Within HISS, a B–Al defect pair (B_Si–Al_Si) in diamond cubic silicon in #227 (net spin 0 μB at charge 0 and 1 μB at charge -1) (remark: from an extrapolated curve; such barriers missed their lab check, and real ones can be far lower) is found to have a classical capture barrier from the configuration-coordinate curves (hole capture at charge -1) of 0.00 eV.
Within ωB97M-V/C-PCM//B3LYP-D4, Si-Si bond cleavage in Si(SiH3)F2-SiH3 (a cluster model of silicon) by HF2⁻ in aqueous solution (6 further explicit waters, etchant at 1 mol/L, associative path) (remark: this method missed its lab check; rough, as its top isn't a saddle; B3LYP-D4 and ωB97M-V disagree, so the saddle may be misplaced) is found to have a Gibbs energy barrier at 25 °C (largest rise from the reactants or any minimum reached first) of 51.2 kJ/mol and a log10 of the Eyring rate per bond in s⁻¹ (25 °C, 1 mol/L of etchant) of 3.8.
Within HSE06, a S–C defect pair (S_N–C_N) in w-aluminum nitride (in its lowest form at each charge) (remark: not checked against measurements) is found to have a change in formation energy at a hydrostatic volume change of -1.5% (charge 0) of 319 meV, a change in formation energy at a hydrostatic volume change of +1.5% (charge 0) of -313 meV, a change in formation energy at -2% biaxial strain in the (001) plane (charge 0) of 676 meV, a change in formation energy at +2% biaxial strain in the (001) plane (charge 0) of -665 meV, a change in formation energy at -1% strain under uniaxial stress along [100] in the most favourable orientation (charge 0) of 118 meV and a change in formation energy at +1% strain under uniaxial stress along [100] in the most favourable orientation (charge 0) of -120 meV.
Within r2SCAN ΔSCF on r2SCAN+rVV10 geometries, a surface Zn atom (bonded to H and 3 O; 1.4 Å below the adsorbate-free surface's top heavy atom) beside intact adsorbed trisilylamine on hydroxylated wurtzite ZnO(0001) surface with 5.6 OH per nm² in bridge sites (coverage 0.92 per nm²) (remark: its lab check passed, but had no case like this; the slab has an unscreened polarization field; the slab's own field lowers the top's lines by roughly 0.2 eV against the substrate's; at best metastable, as a reacted form is lower; a bond of the surface opens) is found to have a core-level Zn 2p3/2 binding-energy shift (relative to the substrate's own line) of 0.36 eV and an initial-state part of the Zn 2p3/2 shift (relative to the substrate's own line) of 0.55 eV.
An O atom (bonded to 2 In and 1 Zn; to 2 In and 2 Zn without the defect; 3.98 Å from the defect) at interstitial H (charge -1; as a hydroxyl; nearest metals Zn at 2.3 Å, Zn at 2.4 Å, In at 2.4 Å, Zn at 2.5 Å and Ga at 3.3 Å) in In-Ga-Zn oxide (amorphous, 2:1:2 metal atomic ratio) was studied in LAK on r2SCAN geometries (remark: such values missed their lab check; a learned potential made the glass; it may ionize in a larger cell; metals trap two of the electrons, and in HSE06 such forms are almost never as stable as charge +1), where its quadrupole coupling C_Q of ¹⁷O equals 3.73 MHz.
Within TASK on r2SCAN+rVV10 geometries, S-site-doped 2H-WS2 (P63/mmc) with an atomic ratio N/(S + N) of 1% (3.7×10²⁰ cm⁻³) (bulk layered crystal, periodic array of neutral dopants, at the undoped r2SCAN+rVV10 lattice, no spin-orbit coupling) (remark: the same calculation in HSE06 missed its lab check) is found to have an optical effective mass along c (undoped host with as many holes in rigid bands) of 0.768 m_e and an optical effective mass perpendicular to c (undoped host with as many holes in rigid bands) of 0.651 m_e.
Na incorporated on the Mo sublattice in dimolybdenum nitride (Mo2N) in #141 was studied in r2SCAN, where its Bader charge of Na equals 0.78 e, its magnetic moment of Na equals 0 μB, its relaxation volume equals 3.8 Å³ and its shortest Na-N distance equals 2.20 Å.
Within r2SCAN on HSE06 geometries, a Mn–Cd defect pair (Mn_Ga–Cd_Ga) in wurtzite gallium nitride (charge 0, spin 3/2, about Cs symmetry, nucleus: Ga with 4 N at 1.94 to 1.97 Å, 3.17 Å from the atom with the most spin, mean of 2 alike) (remark: the isotropic part lacks core polarization; in a test radical the isotropic part was over 25% off the all-electron value) is found to have an isotropic ⁶⁹Ga hyperfine coupling a of 14.4 MHz and an axial ⁶⁹Ga hyperfine coupling b (A∥ = a + 2b) of 0.80 MHz.
An O atom (bonded to 1 In, 1 Ga and 1 Zn; 3.17 Å from the defect) at an O vacancy (charge 0; the missing O was bonded to 2 In and 2 Ga; nearest metals Ga at 1.7 Å, In at 1.9 Å, Ga at 2.6 Å, In at 2.7 Å and Ga at 3.6 Å) in In-Ga-Zn oxide (amorphous, 2:3:1 metal atomic ratio) was studied in r2SCAN (remark: not checked against measurements; a learned potential made the glass; with the core hole its sign may differ), where its initial-state O 1s binding-energy shift (relative to its element's mean in the defect-free film) equals -0.66 eV and its initial-state O 1s binding-energy shift (relative to the same atom without the defect) equals -0.18 eV.
the reaction NH3* + F* → NH2* + HF* on the Ir(100) surface was studied in r2SCAN+rVV10//rev-vdW-DF2 (remark: the same calculation in rev-vdW-DF2 missed its lab check; a lower minimum lies just before the saddle), where its activation barrier from the separately adsorbed reactants equals 0.91 eV.
Within r2SCAN ΔSCF on r2SCAN+rVV10 geometries, a Zr atom (in Cl3Zr; bonded to 3 Cl, and to 3 O of the surface) of the adsorbed product of the step O-H* + ZrCl4 → O-ZrCl3* + HCl on La2O3(0001) (hexagonal, hydroxylated, 10.0 OH/nm²) (coverage 0.83 per nm²) (remark: not checked against measurements; one of several forms of this termination; the surface is metastable, as it has a lower form; the product may have lower forms; less sure for a transition metal in a compound) is found to have an initial-state part of the Zr 3d5/2 shift (relative to Zr bonded to 4 Cl in gaseous ZrCl4) of -2.75 eV.
Within r2SCAN, an O atom (bonded to 2 Ga and 1 Zn; 3.01 Å from the defect) at interstitial H (charge -1; as a hydroxyl; nearest metals Ga at 2.4 Å, Zn at 2.5 Å, Ga at 2.8 Å, In at 2.8 Å and Zn at 3.0 Å) in In-Ga-Zn oxide (amorphous, 1:4:1 metal atomic ratio) (remark: not checked against measurements; a learned potential made the glass; metals trap two of the electrons, and in HSE06 such forms are almost never as stable as charge +1; without the cell's charged background, about 0.2 eV higher per unit of positive charge; with the core hole its sign may differ) is found to have an initial-state O 1s binding-energy shift (relative to its element's mean in the defect-free film) of -0.15 eV and an initial-state O 1s binding-energy shift (relative to the same atom without the defect) of -0.03 eV.
the fluorine-on-oxygen substitutional defect in amorphous indium-gallium-zinc oxide (In:Ga:Zn molar ratio of 1:2:1) was studied in HSE06 (remark: a learned potential made the glass; not checked against measurements; the sites that gave a value needn't be typical), where its standard deviation over sites of the Fermi level, counted upwards from the conduction band minimum, at which the ion takes two electrons and parts into a neutral O vacancy and a distant ion (charge +1) equals 0.24 eV.
Ru incorporated on the Ga sublattice in 3C-gallium phosphide (charge +1, no free-carrier scattering, 1e20 defects/cm³) was studied in r2SCAN + T-matrix and Boltzmann transport (remark: this method missed its lab check on dopants that give free carriers; the defect's scattering is probably a little low), where its mean phonon-defect scattering rate (0.5 THz) equals 0.0030 ns⁻¹, its mean phonon-defect scattering rate (1 THz) equals 0.039 ns⁻¹, its mean phonon-defect scattering rate (1.5 THz) equals 0.18 ns⁻¹, its mean phonon-defect scattering rate (2 THz) equals 1.0 ns⁻¹ and its mean phonon-defect scattering rate (3 THz) equals 12 ns⁻¹.
one adsorbed Y atom on an Ta(110) substrate was studied in r2SCAN+rVV10 (remark: this method missed its lab check on barriers), where its hopping diffusion barrier in the easiest direction equals 0.086 eV.
Within G0W0@ωB97X-D3(BJ)//ωB97X-D3(BJ), gaseous Re(O)H (name: hydridooxorhenium) (remark: not checked against measurements; a ground state's spin is unsure) is found to have a binding energy of occupied level 7 (counted from the highest, with levels of like energy grouped) of 13.9 eV, a binding energy of occupied level 8 (counted from the highest, with levels of like energy grouped) of 14.0 eV, a binding energy of occupied level 9 (counted from the highest, with levels of like energy grouped) of 14.4 eV, a binding energy of occupied level 10 (counted from the highest, with levels of like energy grouped) of 14.7 eV and a binding energy of occupied level 11 (counted from the highest, with levels of like energy grouped) of 29.1 eV.